Computed values

r2SCAN gives SbP4O12 (space group P21) a nearest-neighbour P–O distance of 1.46 angstrom and a nearest-neighbour Sb–O distance of 2.09 angstrom.